DFT results

r2SCAN+rVV10 predicts that Ba5 Cs2 K2 O7 [#164] has an average volume per atom of 23.2 A^3/atom. r2SCAN predicts that SrCaB10C4N4H6 [#8] has a calculated band-gap energy (incl. SOC) of 1.96 eV. r2SCAN+rVV10 gives the (110) facet of Be1 Mg1 Se2 [#33] a specific surface energy of 0.55 J/m². HSE06 predicts that Ga2 Ge3 Ni3 O12 [#12] has a calculated Eg^dir of 3.17 eV, a D_calc of 5.89 g/cm3 and a ΔE vs. competing phases of 68 meV per atom. r2SCAN gives Al7 Cu24 Sn1 [#44] a bulk elastic modulus of 149 GPa. r2SCAN gives the (110) facet of Al1 Co1 Ir1 Zn1 [#216] (remark: on (110), with the saddle 0.14 eV below the gas) a dissociative adsorption barrier of gas-phase H2O (r2SCAN) of 0.00 eV. HSE06 predicts that Y2GeO5 [C2/c] has a calculated Eg^dir of 5.87 eV and a calculated band-gap energy (incl. SOC) of 5.86 eV. r2SCAN gives Ca5In2Te6 [R-3m] a shear modulus of 24 GPa and a Young's modulus (Y) of 59 GPa.